Computed values

At the PBE level, hexagonal MoAl₅ (space group P6₃22, no. 182) shows a heat of formation of -0.24 eV per atom.
According to r2SCAN+rVV10, Eu3Ge5 (space group P-62m) has a cell volume per atom of 23.9 Å^3/atom.